Crystal	Symmetry	System	Theory	Remark	Result
indium gallium zinc oxide	#160	iron at the zinc position, ordered model, charge +2, 4 unpaired electrons	PBEsol (partly with r2SCAN force constants) + T-matrix	not checked against measurements; the defect's scattering is probably a little low; a weak resonance can come from the cell's size; leaves out scattering by the defect's spin or reorientation; the real, disordered material conducts heat much less well	frequency of resonant phonon scattering 2.0 THz
SiBCN (amorphous, 8 at% H, model formula Si28B24N54C8H10)	-	reaction B-N + H2 → B-H + H-N of one molecule with one B-N bond, at one 1.49 Å bond picked as typical, with the attacked B bonded to 2 N and 1 C, and the leaving N to 1 B and 2 Si at angles of 104° and 129° to the bond	r2SCAN+rVV10	the glass is a bond-switching model; this glass's gap and easiest reactions may be those of defects	calculated band gap E_g at Γ of the pristine host (no molecule present) 2.74 eV; calculated E_g(Γ) of the cell in the reactant complex 2.73 eV; calculated gamma-point energy gap of the simulation cell at the TS geometry 2.75 eV; calculated zone-centre energy gap of the cell at the product geometry 2.73 eV
HCHO adsorbed on the Al/Ni-terminated NiAl(110) surface	-	-	detailed balance with unit sticking on optB88-vdW//rev-vdW-DF2	the same calculation in rev-vdW-DF2 missed its lab check on binding energies	desorption rate constant at 200 °C, log10(k/s⁻¹) 4.8; desorption rate constant at 300 °C, log10(k/s⁻¹) 6.9; desorption rate constant at 400 °C, log10(k/s⁻¹) 8.4
gas-phase dissociative ionization e⁻ + AlCl(OSiMe3) → Al(OSiMe3) + Cl⁺ + 2 e⁻	-	-	PBE0-D3(BJ)//ωB97X-D3(BJ)	not checked against measurements	reaction threshold energy from thermochemistry at 0 K 16.07 eV
bond-breaking step CH3CH2I* → CH2CH2I* + hydrogen adatom on molybdenum (110) with a preadsorbed CH2CHCH2 density of 2.7 nm⁻²	-	1.12 nm² cell	RPBE//rev-vdW-DF2	the barrier may be too high, as the path starts above the reactants' lowest state; the clean surface's value is doubtful; the saddle is mainly another motion than the bond's breaking; further bonds break past the saddle	transition-state energy relative to that on the clean surface, both referenced to the gas phase 0.80 eV
c-silicon	-	ruthenium at a substitutional site, neutral, 1e20 defects/cm³	HSE06 (partly with r2SCAN force constants) + T-matrix and Boltzmann transport	the same calculation in r2SCAN missed its lab check; from a small supercell, whose images affect the defect strongly	lattice thermal conductivity at 300 K with a boundary scattering length of 20 nm 13.6 W/(m·K); lattice thermal conductivity at 300 K with a boundary scattering length of 100 nm 26.4 W/(m·K); lattice thermal conductivity at 300 K with a boundary scattering length of 1000 nm 41.6 W/(m·K)
reaction Al(C2H5)3(g) + Si2H6(g) → Al(C2H5)2(SiH3)(g) + SiH3CH2CH3(g)	-	-	PBE0-D3(BJ)//ωB97X-D3(BJ)	not checked against measurements	enthalpy of activation at 298 K (singlet pathway, from separated reactants) 95.5 kJ mol⁻¹
a-In–Ga–Zn–O with cation ratio In:Ga:Zn = 1:4:1	-	Zn atom (neighbours O at 1.89, 1.94, 2.07 and 2.14 Å; nearest metal Ga at 2.76 Å; 2.69 Å from the defect) at an O vacancy holding two H (charge +1; as two H on metals; the missing O was bonded to 3 Ga and 1 Zn; nearest metals Ga at 1.8 Å, Ga at 2.0 Å, Ga at 2.4 Å, Zn at 2.5 Å and Ga at 3.5 Å)	r²SCAN	a learned potential made the glass; the structure isn't a minimum in HSE06; this form is never the stable one in HSE06	s-orbital spin population in the atom's PAW sphere -0.002 electrons; p spin population ρ_p inside the atom's PAW sphere -0.002 electrons; d-orbital spin population in the atom's PAW sphere 0.001 electrons
clean RuAl(110)	-	surface Ru atom (bonded to 6 Al and 4 Ru, and to N of the adsorbate; 0.2 Å above the adsorbate-free surface's top heavy atom) beside intact adsorbed HNEt2, coverage 1.00 per nm²	r2SCAN on r2SCAN+rVV10 geometries	-	Bader effective charge of ruthenium in the ground state -1.49 e; Bader charge of Ru with the core hole (hole charge included) -1.35 e
hafnium nitride	#225	vacancy-mediated migration of aluminum, on Hf's site, paired with a vacancy of Hf	optB86b-vdW on r2SCAN geometries	not checked against measurements; activation energies built on it missed their lab check	3D migration barrier 4.34 eV; highest saddle-point energy for solute jumps, relative to the most stable solute–vacancy pair 2.01 eV
COH_ads on ruthenium (10-11)	-	-	rev-vdW-DF2	-	minimum bond length from adsorbed-species carbon to surface ruthenium 2.13 Å; intra-adsorbate C–O bond length 1.37 Å; intra-adsorbate O–H bond length 0.98 Å
Mo_Te + V_Te (same atomic plane) in a free-standing 2H-MoTe2 ML	-	-	HSE06	the defect holds the carrier little better than the perfect sheet does; such values missed their lab check	trap level E_t − E_v (−1/−2) 1.67 eV; trap depth E_c − E_t (−1/−2) -0.10 eV; ε(-1/-2) − E_vac -3.55 eV
gaseous MoCl3(NH2)⁺	-	doublet, cation of: amidotrichloromolybdenum	ωB97X-D3(BJ)	-	Hirshfeld partial charge on molybdenum 0.82 e; least positive Hirshfeld charge at a single Cl center 0.01 e; most positive Hirshfeld charge on a single Cl atom 0.02 e; Hirshfeld partial charge on the amido ligand 0.15 e; Mo Hirshfeld spin population 0.79; lowest spin population on an individual chlorine atom from Hirshfeld analysis 0.05
Ag2Sr	#74	r2SCAN structure, axes a < b < c	r2SCAN + spin-orbit coupling + Boltzmann transport with a constant relaxation time	the same calculation in r2SCAN missed its lab check on Hall coefficients for a constant mean free path	ordinary Hall coefficient R_0 at 295 K in a weak field parallel to a (negative for electron-like carriers) -4.58 ×10⁻¹⁰ m³/C; ordinary low-field Hall coefficient R_H for B ∥ b at 295 K (negative for electrons) -2.74 ×10⁻¹⁰ m³/C; ordinary weak-field Hall coefficient at 295 K with the field along the c axis (negative for electron-like carriers) -1.79 ×10⁻¹⁰ m³/C; ordinary R_H at 295 K (low-field limit, directional average, negative if electron-like) -3.04 ×10⁻¹⁰ m³/C
hydroxylated m-ZrO2(-111) with 4.5 bridging OH/nm²	-	reaction O-H* + HfCpCl3 → O-HfCl3* + CpH (HfCpCl3 = trichloro(cyclopentadienyl)hafnium), 1.33 nm² cell	optB88-vdW//r2SCAN+rVV10	r2SCAN+rVV10 missed its lab check on barriers; a higher saddle may lie on the way	transition-state energy relative to the separated reactants -1.71 eV
indium arsenide	#216	substitutional Zr on the In sublattice at an anti-phase boundary on (110), after sliding sideways from the ideal structure, charge +1	HSE06 on r2SCAN geometries	not checked against measurements; the reference site may not be converged	segregation energy at the site closest to the fault plane (negative = bound) 0.800 eV; segregation energy at the lowest-energy site near the fault (negative = bound) 0.014 eV
gas-phase dissociative electron attachment e⁻ + MgMe → Mg + CH3⁻	-	-	PBE0-D3(BJ)//ωB97X-D3(BJ)	not checked against measurements	reaction threshold energy from thermochemistry at 0 K 1.19 eV
monoclinic hafnium oxide	-	defect pair of an oxygen vacancy defect and yttrium at the hafnium position, charge 0, spin 1/2, on the O site with 3 Hf at a mean 2.08 Å, about C1 symmetry, nucleus: Hf with 7 O at 2.04 to 2.25 Å, 3.38 Å from the atom with the most spin	HSE06	-	atomic spin population (Voronoi partitioning) 0.005 electrons; d-orbital spin population in the atom's PAW sphere 0.004 electrons
Co(C5H5)2(s)	-	molecular crystal, space group P21/c, 2 formula units per primitive cell, hypothetical packing copied from the Fe analogue	PBE0-D4//rev-vdW-DF2	the same calculation in rev-vdW-DF2 missed its lab check on differences between like compounds	sublimation energy at 0 K without ZPE 74.1 kJ mol⁻¹; molar sublimation enthalpy Δ_subH_m(298 K) 68.6 kJ mol⁻¹; change in D4 dispersion energy on sublimation (static, gas minus crystal) 79.7 kJ mol⁻¹
ZnO (hexagonal, P63mc) with 2.78% S occupancy on the O site (1.2×10²¹ cm⁻³)	-	periodic array of neutral dopants, at the undoped r2SCAN lattice, no spin-orbit coupling	LAK on r2SCAN geometries	not checked against measurements	conduction band velocity normalized to the undoped band's at the level one electron per dopant would reach (corrected for the dopant array's band folding) 1; spectral weight of the unfolded conduction band at the level corresponding to one electron per dopant 97 %; relative S weight in conduction-band states at the one-electron-per-dopant filling level 1.5 %; pre-doping CB weight on the replaced atom at E_F for 1 e⁻ per dopant 1.5 %
α-Al2O3	R-3c	Sb on Al's site, charge -2, atom: Sb with 3 O at 2.10 Å, part of the defect	r2SCAN ΔSCF	such values missed their lab check, which had only other elements	Sb 3d BE shift referenced to the antimony-on-aluminum defect with charge +2 -5.98 eV; initial-state component of the Sb 3d XPS chemical shift, referenced to antimony substituting for aluminum in the +2 charge state -5.79 eV; Sb 3d XPS shift due to final-state effects (referenced to antimony substituting for aluminum in the +2 charge state) -0.19 eV
pristine W(100)	-	one impact of a neutral 8 eV He atom, incident along the normal, on a line that passes 0.46 Å from W at the top and 1.80 Å from W 1.5 Å below the top, slab at 0 K	r2SCAN molecular dynamics	one trajectory, not a mean	final E_k(remaining atoms) at t = 95 fs 0.16 eV; final ΔE_pot (t = 95 fs) 0.32 eV; energy lost to the surrounding solid (modeled as damping) by the end of the simulation at 95 fs 0.01 eV
a shorted capacitor of tetragonal (P4mm) PbZr0.5Ti0.5O3 (001) between RuO2-ended SrRuO3(001) electrodes	-	17 cation planes thick, ending in PbO, ordered alloy, cubic perovskite SrRuO3 strained to fit the film, abrupt single-domain model	LDA on r2SCAN+rVV10 geometries	the same calculation in HSE06 missed its lab check; sensitive to spin	Schottky barrier for electrons Φ_Bn (P away from the contact) 1.49 eV; electron injection barrier at the electrode to which the polarization points 0.44 eV; hole barrier Φ_h at the interface with negative bound polarization charge 0.86 eV; hole barrier Φ_h at the interface with positive bound polarization charge 1.92 eV
amorphous In-Ga-Zn oxide (In:Ga:Zn = 2:1:1)	-	In atom (bonded to 5 O; to 4 O without the defect; 2.91 Å from the defect) at an O vacancy holding two H (charge +2; as one H on metal and a hydroxyl; the missing O was bonded to 3 In and 1 Zn; nearest metals Zn at 1.8 Å, In at 2.1 Å, In at 2.4 Å, In at 2.4 Å and Ga at 3.8 Å)	r²SCAN	such values missed their lab check, which had only other elements; a learned potential made the glass	indium-115 quadrupolar coupling C_Q 299 MHz; asymmetry parameter η of the electric field gradient tensor 0.63
MoF6 adsorbed on a β-Si3N4(0001) surface terminated with 6.0 NH2 nm⁻² and 6.0 NH nm⁻²	-	coverage 0.67 per nm², reacted: split into MoNH2F5 (with NH2 from the surface, unbound) and F (on Si), 1 Mo-F bond opened	r2SCAN+rVV10	not checked against measurements; other products may be lower	reactive chemisorption energy, gas-phase reference (negative = exothermic) -1.50 eV
organosilicate glass (SiCOH) with two methyl groups to three Si (modelled as Si27C18O45H54)	-	reaction Si-CH3 + NH3 → Si-NH2 + CH4 of one molecule with one Si-CH3 bond, at one 1.84 Å bond picked as typical, with the attacked Si bonded to 3 O and 1 C, and the leaving C to 3 H and 1 Si at angles of 109°, 111° and 113° to the bond	transition-state theory on r2SCAN+rVV10	not checked against measurements; the glass is a bond-switching model; no tunnelling or back reaction	log10 of the pre-exponential factor in s⁻¹ at 900 °C, including the zero-point contribution 12.4
polar dissociation of an isolated MoF2 molecule to MoF⁺ and F⁻ by electron impact	-	-	ωB97M-V//ωB97X-D3(BJ)	not checked against measurements	reaction threshold energy from thermochemistry at 0 K 9.79 eV
RP-structured Sr5Ti4O13	-	(001) film at +1% biaxial strain, space group Cmc21, the ideal Ruddlesden-Popper cell's axes a ≤ b, single domain at 0 K and fixed strain	PBEsol	the same calculation in r2SCAN+rVV10 missed its lab check; functionals disagree on how polar it is; the cell is polar, so this may be a frozen ferroelectric's response; its symmetry isn't settled	out-of-plane ε_r between E = −1 and +1 MV/cm 44.0; change in out-of-plane polarization from 0 to 1 MV/cm 3.80 μC cm⁻²; electrostatic energy density stored at 1 MV/cm along the film normal 1.89 J/cm³
interstitial H in amorphous Ga-Zn oxide (Ga:Zn = 1:5)	-	150-atom sample no. 3	r2SCAN + transition-state theory	a learned potential made the glass; the activation energy is too high, to judge by measurements	diffusion activation energy of the defect (charge state +1, 100–400 °C) 0.83 eV; log10 of the diffusion pre-exponential factor D_0 in cm²/s, charge state +1, 100 to 400 °C -2.1
surface reaction AlF2_ads → AlF_ads + F_ads on single-crystal Ir(111)	-	-	rev-vdW-DF2	this method missed its lab check	activation barrier relative to the adsorbed reactant 1.25 eV
HfO2 on (110) GaAs	-	mean line of the regular As atoms inside the GaAs in a stack	PBEsol on HSE06 geometries	one small model of the interface	RMS deviation of per-atom initial-state As 3d shifts from their mean 0.05 eV
methylated amorphous SiO2 (a model of SiOCH), with 2.8 Si-CH3 and 1.4 OH per nm²	-	reaction O-H* + HfCl4 → O-HfCl3* + HCl at a full inhibitor layer of acetic acid (bound by AcOH + OH* → C2H3O2* + H2O; 0.7 per nm²), 1.45 nm² cell, gas at 10 Pa	transition-state theory on optB88-vdW//r2SCAN+rVV10	not checked against measurements; one patch of a glass that a learned potential made; the slab may have a lower form; with estimated vibrations	log10 of the site-normalised net rate (s⁻¹) at 150 °C, parallel reactions not considered -1.4; log10 of the site-normalised net rate (s⁻¹) at 250 °C, parallel reactions not considered -0.9; log10 of the site-normalised net rate (s⁻¹) at 350 °C, parallel reactions not considered -0.7